DFT results

| crystal | case | method | remark | E(slab with both reactants co-adsorbed) − E(slab) − ΣE(isolated molecules) [eV] | net energy change from isolated reactants to isolated products [eV] | reaction energy ΔE at the most favourable site found (isolated reactants to isolated products) [eV] | reaction energy ΔE_r (free reactants to adsorbed products, desorption excluded) [eV] | desorption energy of the gas-phase product [eV] |
|---|---|---|---|---|---|---|---|---|
| α-cristobalite SiO2(101) surface with 4.9 single silanols/nm² | etch step (*O)2SiF2 + H2O(g) + H2O(g) → (*O)SiF2(OH) + *OH + H2O(g) (H2O breaking the Si-O back bond, with a second H2O as the proton's relay; once the site has reacted with 1 HF), 1.63 nm² cell | r²SCAN+rVV10 | not checked against measurements | -1.44 | -0.26 | -0.33 | -0.88 | 0.62 |